a free-standing (-111) film of 6 cation layers cut from monoclinic (P21/c) ZrO2, bare, doped with 1 Zn for Zr and 1 O vacancy per 44 Å² cell, dopants in the outermost cation layer
functional: PBEsol on r2SCAN+rVV10 geometries
remark: not checked against measurements
Zn substitution energy, wurtzite ZnO in, monoclinic ZrO2 out: 0.388 eV per Zn
change in the vacuum level difference across the slab relative to the undoped slab (surface closer to the dopants minus surface farther away): 0.08 eV